H-transfer step from adsorbed CH3CHCHC to the Ru(10-11) surface, CH3CHCHC* → CH3CCHC* + H*; optB88-vdW//rev-vdW-DF2 (remark: the same calculation in rev-vdW-DF2 missed its lab check); barrier height from the adsorbed reactant to the transition state: 0.45 eV